Computed values

Q: What does r²SCAN give for tetragonal GaMg3Ba in I4mm, #107?
A: The K0 is 32 GPa.

Q: What does r²SCAN give for the (010) facet of orthorhombic Al2InNi5 in Cmmm, #65 (no spin)?
A: The E_surf is 1.68 J/m².

Task: estimate the HSE result for orthorhombic cobalt phosphoselenide in Pbca, #61.
Answer: calculated energy band gap 1.46 eV

Task: estimate the r²SCAN result for a dilute Mg solute in MoPt3Si4 in Pnma.
Answer: solution energy of Mg -0.83 eV, heat of solution of magnesium at its solubility limit 0.35 eV and Mg impurity relaxation volume Ω_rel 2.2 Å³

Task: estimate the r²SCAN result for the (101) facet of tetragonal BaNa2GeO4 in I-42m, #121.
Answer: valence band maximum below the vacuum level 4.11 eV

Q: What does r2SCAN+rVV10 give for orthorhombic CdPt2Sb in Pbcm, #57?
A: The formation energy per atom is -0.41 eV per atom.

Q: What does r2SCAN+DMFT on the frontier bands at 600 K give for pyrochlore Ru2Lu2O7 (bands: r2scan, kelvin: 600)?
A: The instantaneous local magnetic moment along one axis from DMFT on the frontier bands is 1.97 μ_B.

Task: estimate the r²SCAN result for Hf4PdCu in P4/mmm.
Answer: G 51 GPa and tensile modulus 136 GPa

Task: estimate the r²SCAN result for orthorhombic SnTa8 in Immm, #71.
Answer: elongation of the equilibrium morphology 1.1, flatness of the Wulff construction 1, area fraction of the dominant facet family in the Wulff shape 28 %, area-weighted mean surface energy from the Wulff construction 2.32 J/m², ΔEf (5 nm particle) 0.321 eV per atom and sphericity of the Wulff shape 0.95

Q: What does r²SCAN give for rhombohedral Rh7Ba3B2 in R-3m, #166?
A: The net magnetization is 0.00 μ_B/atom.

Q: What does r²SCAN give for Ni(i) in orthorhombic Ta2MgN4 in Cmcm, #63?
A: The binding energy (BE) of one additional Ni atom is -1.31 eV, the excess volume of the cell with one added Ni atom over the pristine cell is 11.8 Å³ and the change in total magnetic moment of the cell on adding one Ni atom is 0.00 μ_B.

Task: estimate the r²SCAN result for tetragonal Ga2MgTh2 in P4/mbm, #127.
Answer: lowest E_f (antisite pair) 1.69 eV

Task: estimate the HSE result for monoclinic HgCu2GeTe3S in Cm, #8.
Answer: calculated energy band gap 0.37 eV

Q: What does r2SCAN+rVV10 give for the (111) surface of Lu2O3 in Ia-3?
A: The depth of the conduction band minimum below the vacuum level in semilocal DFT is 2.08 eV and the ionisation energy I at the semilocal level is 6.11 eV.
When Lu2O3 (Ia-3) is measured, the electron affinity is 2 eV.

Task: estimate the r²SCAN result for the (111) facet of cubic AuTi3N in Pm-3m, #221.
Answer: E_surf 2.39 J/m²

Q: What does r2SCAN (on a learned potential's structures, which DFT didn't relax again where its forces were small, with any size correction from that potential's own relaxations) give for La3PbSn6 in Cmmm (ion: H, by: interstitial, directions: 1)?
A: The Em (H_i, lowest-barrier path) is 0.33 eV.

Q: What does r²SCAN give for triclinic Ti5Fe11O24 in P1, #1?
A: The density ρ is 5.02 g/cm³, the energy above the convex hull of competing phases is 26 meV atom⁻¹ and the atomization energy per atom is 5.80 eV per atom.

Q: What does r²SCAN give for Fe2Si in P-3m1?
A: The cell volume per atom is 10.6 Å^3/atom.

Q: What does r²SCAN give for the (210) facet of tetragonal TaZrN in P4/nmm, #129?
A: The E_surf is 2.38 J/m².

Task: estimate the r²SCAN result for Cu3Ag2 in P4/nmm.
Answer: K0 128 GPa

Q: What does r²SCAN give for GdScO2 in R-3m?
A: The site magnetic moment (max.) is 7.02 μ_B, the spontaneous magnetization is 0.00 T, the unsigned degree of spin polarisation at EF is 0.00 % and the energy by which FM order is favored over the best competing order is -28 meV per magnetic atom.

Task: estimate the r²SCAN result for cubic Zn3Nb3C in Fd-3m, #227.
Answer: net magnetization 0.00 μ_B/atom

Task: estimate the r²SCAN result for monoclinic CdHg2Te3 in Cc, #9.
Answer: G 14 GPa and tensile modulus 37 GPa

Task: estimate the r²SCAN result for orthorhombic Rh5Zr3 in Cmcm, #63.
Answer: calculated energy band gap 0.00 eV